DFT results

HfCoCuAl (space group P3m1) / r2SCAN / formation energy per atom: -0.45 eV per atom
orthorhombic RbCoO₂ (space group #61) / r²SCAN+U / maximum atomic magnetic moment μ_max: 2.69 μB / J_s: 0.00 T / energy of the lowest non-ferromagnetic order relative to the ferromagnetic state: -249 meV per magnetic atom
Na2CaFe2O5 (space group C2) / r²SCAN+U / volume per atom: 11.1 A^3/atom
tetragonal LiBSe₂ (space group #122) / r2SCAN / clamped-ion permittivity ε_∞ computed with the r2SCAN functional: 5.77
tetragonal Cs₂PtAu₂ (space group #139) / r2SCAN / formation energy per atom: 0.09 eV per atom
tetragonal Pd₅Cu₁₀Sn₃ (space group #99) / r2SCAN / D_calc: 9.86 g/cc / E_hull (compound itself excluded from the hull): 73 meV atom⁻¹ / cohesive energy per atom: 4.01 eV per atom / density of states at the Fermi energy: 0.35 per eV per atom
Fe(OH)2F (space group Cc) / HSE06 / calculated smallest direct gap: 4.25 eV
rhombohedral Pt₃Au (space group #166) / the learned potential PET-MAD, at its own relaxed structure and not DFT's / MLIP equilibrium volume V_0: 15.91 A^3/atom / E_form (relaxed and evaluated with an ML potential): 0.018 eV per atom / MLIP E_hull (MLIP-relaxed structure): 18 meV atom⁻¹
orthorhombic KAuTe (space group #26) / PBE / formation energy per atom: -0.67 eV per atom
rhombohedral RbPF₆ (rubidium hexafluorophosphate) (space group #148) / r²SCAN0 / formation energy per atom: -3.13 eV per atom
orthorhombic ThNi (space group #62) / PBE / D_calc: 11.16 g/cc / E_hull (compound itself excluded from the hull): 6 meV atom⁻¹ / cohesive energy per atom: 5.96 eV per atom / density of states at the Fermi energy: 0.99 per eV per atom
tetragonal ordered Cd₀.₅Zn₀.₅S (space group #115) / HSE06 / calculated bandgap energy: 2.59 eV